Computed values

Compound, System, Method, Remark, Result
O vacancy with added NH near the interface of orthorhombic HfO2(100) on amorphous SiO2, "at a depth of 0.7 Å in orthorhombic HfO2, measured from interface 1", DFT-HSE06, one site in one model, total spin moment in charge state 0 0.00 μB
H interstitial near the amorphous HfO2/monolayer WSe2 interface, "5.3 Å from interface 1 in a-HfO2, bonded to 1 O for q = +1 and to 3 Hf for q = -1", HSE06+D3(BJ), one site in one model; its depth differs with its charge, "total spin moment in charge state +1 0.00 μB; d(H–O), shortest bond of the H atom, q = +1 0.983 Å; intrinsic atomic orbital charge, H atom, q = +1 0.37 e"
N on O's site near the interface of amorphous Al2O3 on amorphous InGaZn4O7, "0.0 Å into the amorphous Al2O3 from interface 1, at a site bonded to 2 Al + 2 Zn", DFT-HSE06, one site in one model, "total spin moment in charge state +1 0.00 μB; d(N–O), shortest bond of the N atom, q = +1 1.537 Å; intrinsic atomic orbital charge, N atom, q = +1 -0.82 e"
system of one Cl atom and an unsupported 1H-WS2 monolayer with one vacant S site in its upper face, at the maximum of the minimum-energy path through the sheet, r2SCAN+rVV10, bonds of the sheet break open, total spin moment Ms 1 μB